Simulation summary

Task: estimate the rev-vdW-DF2 result for Sc2BiSbTe6 (space group #6) (remark: doubtful).
Answer: CBM effective mass 0.73 mₑ

Q: What does DFT (LDA) give for Cs3RbK2Sb2 (space group #156)?
A: The calculated ε(lowest unoccupied) − ε(highest occupied) is 0.156 eV.

Task: estimate the DFT-r2SCAN result for Bi substituting for Pt in K2BaPtO4 (space group I-4m2) (1 in 4).
Answer: average DOS within approximately ±0.4 eV of the Fermi level 0.796 states/eV per atom

Task: estimate the r²SCAN+D3(BJ)+SOC result for RuIr6Ga (space group #123).
Answer: average DOS within approximately ±0.4 eV of the Fermi level 0.668 states/eV per atom

Task: estimate the DFT-PBEsol result for Pb2SnS3 (space group #71) (remark: doubtful: the gap is so narrow that the bands may be crossed or inverted).
Answer: calculated minimum direct energy gap 0.017 eV

Task: estimate the mTASK result for AgBS2 (space group P21).
Answer: calculated minimum direct energy gap 2.032 eV

Task: estimate the DFT-r2SCAN result for EuZnCuGa2 (space group I212121).
Answer: volume per atom 18.5 Å³ per atom

Q: What does DFT-PBEsol give for Li10C19PO20 (space group Cm)?
A: The highest spin moment of any atom is 0.127 μ_B.

Q: What does WC give for In4NP3 (space group #38)?
A: The calculated ε(lowest unoccupied) − ε(highest occupied) is 0.000 eV.

Q: What does r²SCAN+D3(BJ) give for S substituting for Te in tetradymite-type Sb2SeTe2 (space group R-3m) (1 in 14)?
A: The cell length a is 4.180 Å, the lattice parameter c is 30.49 Å, the mean dopant-site bond length (CN = 3) is 2.671 Å and the relative change in volume per atom is -1.114 %.

Task: estimate the DFT-HSE06 result for lithium on the gold site in PtPd2Au (space group #12) (1 in 9).
Answer: average DOS within approximately ±0.4 eV of the Fermi level 0.826 states/eV per atom

Q: What does DFT-HSE06 give for vanadium on the niobium site (site 1 of 2) in Nb5MoSn2 (space group #115) (20% V)?
A: The average DOS within approximately ±0.4 eV of the Fermi level is 0.768 states/eV per atom.

Task: estimate the WC result for a neutral vacancy on the silicon sublattice in a sheet of AlPSiS (48-atom cell) (remark: doubtful).
Answer: IP 5.51 eV

Task: estimate the PET-OMat-S (machine-learned potential) result for Sc6Te3S2 (space group #5).
Answer: formation energy from the elements -1.22 eV per atom

Q: What does OFR2 give for antimony on the selenium site in ZnIr2Se4 (space group #141) (1 in 16)?
A: The ΔE_sub is 1.09 eV.

Task: estimate the HSE06+D3 result for a two-dimensional crystal of Pt3PdS8 (space group #166) (1 layer).
Answer: average nearest-neighbor distance 2.369 Å, distance between the outermost atomic planes 2.467 Å and cell length a 7.010 Å

Q: What does vdW-DF2 give for MgZn6O7 (space group #8)?
A: The calculated largest eigenvalue gap in the neighborhood of the Fermi level is 1.396 eV and the calculated ε(lowest unoccupied) − ε(highest occupied) is 1.396 eV.

Task: estimate the DFT-HSE06 result for the (10-10) surface of AuBi2Sb (space group R-3m) (5.0 Å film) (remark: doubtful: it includes the strain energy of another functional's geometry).
Answer: surface formation energy 0.21 J m-2

Q: What does DFT-r2SCAN give for the (001) surface plane of CsAu2F7 (space group #15) (12.6 Å film)?
A: The IP is 8.15 eV.

Task: estimate the DFT-r2SCAN result for germanium on the gallium site (site 1 of 3) in Ca3Ga5 (space group #11) (1 in 20).
Answer: average DOS within approximately ±0.4 eV of the Fermi level 0.264 states/eV per atom

Task: estimate the DFT-PBEsol result for bismuth on the sulfur site in SrCuSF (space group #129) (1 in 8) (remark: doubtful).
Answer: total magnetic moment per cell 0.333 μ_B and highest spin moment of any atom 0.052 μ_B

Q: What does PET-OMat-S (machine-learned potential) give for Mg5Rh4In (space group #123)?
A: The elastic stiffness coefficient c44 is 51.16 GPa, the isotropic Poisson ratio (VRH) is 0.280, the aggregate compressional wave velocity V_P is 4.681 km s⁻¹, the polycrystalline shear wave velocity is 2.590 km s⁻¹ and the Debye temperature from elastic wave velocities is 336.3 K.

Task: estimate the DFT-PBEsol result for titanium on the vanadium site (site 1 of 2) in MgV2ZrO6 (space group #146) (1 in 8).
Answer: total magnetic moment per cell 15 μ_B and highest spin moment of any atom 1.647 μ_B

Q: What does HSE03 give for the (100) surface plane of Hf2TaNbGe2 (space group #71) (7.6 Å film)?
A: The calculated energy gap is 0.00 eV.